Simulation summary

tetragonal Ba2Sr2CuPdO4Se2 (I-4m2) by HSE06 → transverse sound velocity v_t of the polycrystalline aggregate 2.465 km/s, Debye characteristic temperature from elastic data 304.0 K
monoclinic Sb2Ti4O11 (C2/m) by r2SCAN → minimum optical phonon frequency ω_min at the Γ point (imaginary modes negative) -158.0 cm-1
tetragonal sodium lithium selenide (NaLiSe) (P42/mmc) by PET-MAD-S 1.6 (machine-learned potential) → minimum optical phonon frequency ω_min at the Γ point (imaginary modes negative) 74.36 cm-1
tetragonal Pd5Au intermetallic (P4/mmm) by EAM (force field) → stiffness matrix element C44 64.37 GPa, polycrystalline Poisson's ratio ν (Hill average) 0.391, polycrystalline longitudinal sound velocity 4.287 km/s, transverse sound velocity v_t of the polycrystalline aggregate 1.813 km/s, Debye characteristic temperature from elastic data 246.9 K
tetragonal SnSiS4 (I-4) by PET-OMAD-S (machine-learned potential) → mean atomic volume 24.8 Å3/atom
tetragonal tantalum aluminum germanide (Ta4AlGe) (I422) by r2SCAN-L → density of states within about 0.4 eV of the Fermi energy 0.607 states/eV per atom
trigonal ZrPtSSe3 (P3m1), (0001) plane strained biaxially by +0.75% by HISS+SOC → calculated E_g^dir 1.457 eV
Sr3Mg2Cu2As4 (P-3m1) by LDA+SOC (remark: doubtful: the gap is so narrow that the bands may be inverted) → electron effective mass m* 0.61 m₀